Simulation summary

## Ga2In2As2PSb in Cmm2, #35
r2SCAN+rVV10 results
remark: doubtful: it includes the strain energy of another functional's geometry
In2Ga2P3Sb–In2Ga2As3Sb mixing energy (Cmm2 endmembers as reference): 2.525 meV/atom